Simulation summary

crystal  space group  method  result  measured
CsTiBr3  Cmcm  r2SCAN  ΔHf -1.71 eV/atom  -
Mg2NbN3  C2/m  PBE  magnetic moment per atom 0.00 μ_B/atom  -
KCoH3  Pm-3m, No. 221  r2SCAN  magnetic moment per atom 0.20 μ_B/atom  -
CaGe2Cl4  R-3m, No. 166  HSEsol  calculated minimum direct band gap 1.09 eV; density ρ 2.57 g cm⁻³; energy relative to the most stable decomposition products 38 meV per atom  -
Pd2PtAg  R-3m  r2SCAN  G 58 GPa; E-modulus 156 GPa  -
K2AlTaS5  P-1, No. 2  HSE06  calculated minimum direct band gap 1.57 eV  -
Na2FeCuAs2  Ibam  r2SCAN  mean atomic volume 18.8 Å³ per atom  -
Tl2TeSe4  C2/m, No. 12  G₀W₀@r²SCAN (with r²SCAN's spin-orbit coupling added)  calculated smallest direct gap from G0W0 with spin-orbit coupling 1.06 eV; calculated Eg,dir − Eg (G0W0+SOC) 0.11 eV  -
CuAlSnS4  I-4, No. 82  HSE06  calculated minimum direct band gap 2.30 eV  -
Na2CdGe  P63/mmc, No. 194  r2SCAN  density ρ 4.05 g cm⁻³; energy relative to the most stable decomposition products -52 meV per atom; cohesive energy 1.98 eV/atom; N(EF) 0.06 per eV per atom  -
RbLiSb2O6  P-31m, No. 162  r²SCAN+rVV10  density ρ 4.56 g cm⁻³; cohesive energy 4.36 eV/atom  -
SrFeGe2O6  C2/c, No. 15  r²SCAN+U  magnetic moment per atom 0.00 μ_B/atom  -
Tl2BaTa2O7  I4/mmm, No. 139  r²SCAN+rVV10  density ρ 9.28 g cm⁻³; energy relative to the most stable decomposition products -8 meV per atom; cohesive energy 6.32 eV/atom  -
ScCoH4  Cmcm, No. 63  r2SCAN  magnetic moment per atom 0.00 μ_B/atom  -
NiFeCrO4  Imma, No. 74  r²SCAN+U  largest local moment 3.73 μB; saturation magnetization 0.00 T; magnetic energy difference ΔE = E_other − EFM (lowest-energy other order) -145.2 meV per magnetic atom  NiFeCrO4 (spinel, Fd-3m): saturation moment per atom 0.086 μB
Ca2C  Fm-3m, No. 225  r²SCAN+rVV10  density ρ 2.52 g cm⁻³; energy relative to the most stable decomposition products 371 meV per atom; cohesive energy 3.84 eV/atom  -